With r2SCAN, we obtain for Ba₂SrZr₂SnO₉ (space group No. 65) (remark: doubtful: the cell and its end members may not have kept one structure) a formation energy referenced to the Cmmm phases of Ba₃Zr₂SnO₉ and Sr₃Zr₂SnO₉ of 0.088 meV/atom.
Calculations on BaSr₂Zr₂SnO₉ (space group No. 65) with PBE (remark: doubtful: the cell and its end members may not have kept one structure) yield a formation energy referenced to the Cmmm phases of Ba₃Zr₂SnO₉ and Sr₃Zr₂SnO₉ of 1.074 meV/atom.